Calculated properties

| Crystal | Method | Remark | Mo–F distance in the transition state, breaking bond [Å] | Magnitude of the imaginary vibrational wavenumber at the saddle point, slab kept rigid [1/cm] | net charge on the adsorbate at the saddle point (Bader partitioning) [e] | ZPE correction to the forward barrier [eV] |
|---|---|---|---|---|---|---|
| MoOF$_{4}$(a) → MoOF$_{3}$(a) + F(a) on the Mo(111) facet | rev-vdW-DF2 | it probably has a faster way to split | 2.53 | 126 | -2.23 | -0.02 |